First-principles data

According to HSE06 + transition-state theory with r2SCAN prefactors, low-density a-InGaZnO4 (5.53 g/cm³) with interstitial H (structure 7, 168 atoms per cell) (remark: a learned potential made the glass; the activation energy is too high, to judge by measurements) has a lg(D / cm² s⁻¹) at 100 °C, Fermi level at EC, with trapping at charge -1 of -17.0, a lg(D / cm² s⁻¹) at 200 °C, Fermi level at EC, with trapping at charge -1 of -13.7, a lg(D / cm² s⁻¹) at 300 °C, Fermi level at EC, with trapping at charge -1 of -11.5 and a lg(D / cm² s⁻¹) at 400 °C, Fermi level at EC, with trapping at charge -1 of -10.0.